First-principles data

| Compound | System | Theory | Remark | Result |
|---|---|---|---|---|
| Si_Hf + H near the interface of amorphous HfO2 on amorphous InGaZnO4 | 2.6 angstroms inside the HfO2 (amorphous) from interface 1 | DFT-HSE06 | one site in one model; includes a wider rearrangement of the stack; not checked against measurements | energy required to remove the H atom to a free atom, with the Fermi level at the VBM of amorphous InGaZnO4 5.47 eV; binding energy of H relative to a free H atom (positive if bound), Fermi level at midgap of amorphous InGaZnO4 4.16 eV |
| C on O's site with added H near the interface of amorphous Al2O3 on β-Ga2O3(-201) | 3.4 Å into the β-Ga2O3 from interface 1 | DFT-r2SCAN | one site in one model; includes a wider rearrangement of the stack; an unsure charge correction; its depth differs with its charge; not checked against measurements | binding energy (positive if bound) relative to a free H atom (Fermi level at mid-gap of β-Ga2O3) 2.65 eV |
| missing silicon atom with added H near the interface of amorphous SiO2 on amorphous InGaZnO4 | 1.8 angstroms inside the SiO2 (amorphous) from interface 1 | DFT-r2SCAN | one site in one model; includes a wider rearrangement of the stack; an unsure charge correction; the passivant doesn't stay bonded at the defect; the defect moves or rebonds away from this site; not checked against measurements | energy released on binding a free H atom, with the Fermi level at the conduction-band minimum of amorphous InGaZnO4 4.72 eV |
| N vacancy with added H near the Al2O3/GaN(0001) interface | 0.9 Å into the GaN from its (000-1) nitrogen-face interface with Al2O3 (interface 2) | DFT-HSE06 | one site in one model; not checked against measurements | binding energy of H relative to a free H atom (positive if bound), charge state 0 before and after binding 2.38 eV |
| C on Si's site with added H near the interface of nitrided SiO2 on 4H-SiC(11-20) | interface 1, 2.3 Å inside the 4H-SiC | HISS | one site in one model; the passivant doesn't stay bonded at the defect; not checked against measurements | binding energy of H relative to a free H atom (positive if bound), charge state +1 before and after binding 4.37 eV; binding energy of H relative to a free H atom (positive if bound), charge state 0 before and after binding 2.49 eV; binding energy of H relative to the gas-phase atom (Fermi energy at the valence-band maximum of 4H-SiC, positive if favourable) 4.37 eV; H removal energy referenced to the free atom at EF = (Ec + Ev)/2 of 4H-SiC (positive if bound) 2.55 eV |
| H-decorated O vacancy near the interface of amorphous HfO2 on amorphous InGaZn4O7 | 0.6 angstroms inside the InGaZn4O7 (amorphous) from interface 1 | DFT-r2SCAN | one site in one model; the defect moves or rebonds away from this site; a lower state of another sort isn't counted; a lower structure may be missing; the passivant doesn't stay bonded at the defect; includes a wider rearrangement of the stack; its depth differs with its charge; not checked against measurements | binding energy of H relative to a free H atom (positive if bound), charge state +2 before and after binding 1.33 eV |
| C on O's site with added H near the interface of amorphous Al2O3 on amorphous InGaZn4O7 | 6.6 Å into the amorphous InGaZn4O7 from interface 1 | DFT-r2SCAN | one site in one model; includes a wider rearrangement of the stack; not checked against measurements | binding energy of H relative to a free H atom (positive if bound), charge state +3 before and after binding 3.36 eV |
| H-decorated N_O defect in the near-interface region of a-Al2O3 on bixbyite In2O3(001) | in bixbyite In2O3, 7.2 Å from interface 1 | HISS | one site in one model; the defect moves or rebonds away from this site; an unsure charge correction; the passivant doesn't stay bonded at the defect; includes a wider rearrangement of the stack; its depth differs with its charge; not checked against measurements | binding energy of H relative to a free H atom (positive if bound), charge state +5 before and after binding 4.68 eV; hydrogen binding energy referenced to the isolated atom (Fermi energy at the center of the bixbyite In2O3 bandgap, positive if favorable) 3.87 eV |
| an O vacancy with added H near the interface of Al2O3 on As-terminated GaAs(001) | 1.8 Å into the amorphous Al2O3 from interface 1, the upper As-terminated (001) face of GaAs against Al2O3 | HISS | one site in one model; its depth differs with its charge; not checked against measurements | binding energy of H relative to a free H atom (positive if bound), charge state 0 before and after binding 1.49 eV |
| H-decorated O vacancy near the interface of amorphous HfO2 on amorphous Al2O3 | 5.5 angstroms inside the HfO2 (amorphous) from interface 1 | HISS | one site in one model; a lower structure may be missing; the passivant doesn't stay bonded at the defect; its depth differs with its charge; not checked against measurements | binding energy of H relative to a free H atom (positive if bound), charge state +2 before and after binding 1.11 eV |
| H-decorated O vacancy near the interface of amorphous La2O3 on amorphous SiO2 | 6.0 angstroms inside the SiO2 (amorphous) from interface 1 | DFT-r2SCAN | one site in one model; the passivant doesn't stay bonded at the defect; includes a wider rearrangement of the stack; its depth differs with its charge; not checked against measurements | energy required to remove the H atom to a free atom, with the Fermi level at the VBM of amorphous La2O3 5.54 eV |
| an N vacancy with added H near the interface of Al2SiO5 on GaN(0001) | 1.5 Å into the GaN from interface 1, the Ga face, (0001), of GaN against Al2SiO5 | DFT-r2SCAN | one site in one model; the defect moves or rebonds away from this site; includes a wider rearrangement of the stack; the passivant doesn't stay bonded at the defect; its depth differs with its charge; not checked against measurements | binding energy of H relative to a free H atom (positive if bound), charge state +3 before and after binding 0.85 eV; binding energy of H relative to a free H atom (positive if bound), charge state +2 before and after binding 2.50 eV; energy cost of removing the bound H as a free atom with the Fermi energy at the valence band edge Ev of GaN 2.87 eV; H binding energy Eb (free-atom reference, positive if bound, EF at GaN midgap) 1.69 eV |
| an O vacancy with added H near the interface of Si4O5N2 on Si(001) | 0.6 Å into the Si from interface 2 | DFT-r2SCAN | one site in one model; a nearby site is lower; a lower state of another sort isn't counted; not checked against measurements | binding energy of H relative to a free H atom (positive if bound), charge state 0 before and after binding 1.91 eV; dissociation energy to release a free H atom with the Fermi level at the VBM of Si (positive if bound) 2.21 eV; energy gained on binding a free hydrogen atom when the Fermi level lies at silicon mid-gap 1.91 eV; binding energy relative to an isolated H atom with the Fermi level at the Si conduction band minimum (positive = bound) 1.91 eV |
| N_O + H near the interface of amorphous Al2O3 on amorphous InGaZnO4 | 6.5 angstroms inside the InGaZnO4 (amorphous) from interface 1 | DFT-HSE06 | one site in one model; the passivant doesn't stay bonded at the defect; not checked against measurements | binding energy of H relative to a free H atom (positive if bound), charge state 0 before and after binding 4.26 eV; energy released on binding a free H atom, with the Fermi level at the conduction-band minimum of amorphous InGaZnO4 3.12 eV |
| In on Si's site with added H near the interface of SiO2 on Si0.75Ge0.25(001) strained to Si | distance from interface 1 into the Si0.75Ge0.25: 3.5 Å | DFT-HSE06 | one site in one model; not checked against measurements | binding energy of H relative to a free H atom (positive if bound), charge state 0 before and after binding 2.29 eV; energy cost of removing the bound H as a free atom with the Fermi energy at the valence band edge Ev of Si0.75Ge0.25 2.25 eV; H binding energy Eb (free-atom reference, positive if bound, EF at Si0.75Ge0.25 midgap) 1.79 eV; binding energy with respect to free atomic hydrogen for a Fermi level at the Si0.75Ge0.25 conduction-band edge (positive means favourable) 1.33 eV |
| N_O + H near the interface of amorphous HfO2 on amorphous In2O3 | 0.6 angstroms inside the In2O3 (amorphous) from interface 1 | DFT-r2SCAN | one site in one model; not checked against measurements | binding energy of H relative to a free H atom (positive if bound), charge state 0 before and after binding 4.53 eV |
| V_O+H near the interface of the HfO2/SiO2/Si(001) stack (model 2) | 0.8 Å deep in a-SiO2 from interface 1 (top (001) surface of Si) | DFT-r2SCAN | one site in one model; the passivant doesn't stay bonded at the defect; includes a wider rearrangement of the stack; not checked against measurements | binding energy of H relative to a free H atom (positive if bound), charge state 0 before and after binding 1.07 eV |
| V_O+H near the SiO2/relaxed Si0.25Ge0.75(001) interface | 0.0 angstroms inside the SiO2 (amorphous) from interface 1 | HISS | one site in one model; not checked against measurements | binding energy of H relative to a free H atom (positive if bound), charge state 0 before and after binding 1.07 eV; binding energy of H relative to a free H atom (positive if bound), charge state -1 before and after binding 4.33 eV; energy cost of removing the bound H as a free atom with the Fermi energy at the valence band edge Ev of Si0.25Ge0.75 1.71 eV; H binding energy Eb (free-atom reference, positive if bound, EF at Si0.25Ge0.75 midgap) 1.20 eV; binding energy with respect to free atomic hydrogen for a Fermi level at the Si0.25Ge0.75 conduction-band edge (positive means favourable) 1.75 eV |
| an N vacancy with added H near the interface of Si3N4 on Si(001) | 0.3 Å into the amorphous Si3N4 from interface 1 | HISS | one site in one model; the carrier is trapped on other atoms nearby; the defect moves or rebonds away from this site; includes a wider rearrangement of the stack; its depth differs with its charge; not checked against measurements | binding energy of H relative to a free H atom (positive if bound), charge state 0 before and after binding 4.71 eV |
| Ga dangling bond with N_3 back-bonding and an added H, near the SiO2/GaN interface on the polar faces | 0.6 Å into the GaN from its (0001) gallium-face interface with SiO2 (interface 1) | HISS | one site in one model; a lower structure may be missing; not checked against measurements | H binding energy Eb (free-atom reference, positive if bound, EF at GaN midgap) 2.04 eV; binding energy with respect to free atomic hydrogen for a Fermi level at the GaN conduction-band edge (positive means favourable) 3.42 eV |
| V_N + H near the Si2N2O/Si(001) interface | at a depth of 0.2 Å in the Si from interface 1 | DFT-r2SCAN | one site in one model; the defect moves or rebonds away from this site; not checked against measurements | binding energy of H relative to a free H atom (positive if bound), charge state +1 before and after binding 2.07 eV |
| Ga dangling bond with three N back-bonds plus an added H atom near the interface between HfO2 and GaN(0001) | 0.7 Å into the GaN from its (0001) gallium-face interface with HfO2 (interface 1) | DFT-HSE06 | one site in one model; a lower structure may be missing; a form with H as a separate proton is probably lower; not checked against measurements | binding energy of H relative to a free H atom (positive if bound), charge state 0 before and after binding 3.48 eV; energy cost of removing the bound H as a free atom with the Fermi energy at the valence band edge Ev of GaN 0.60 eV |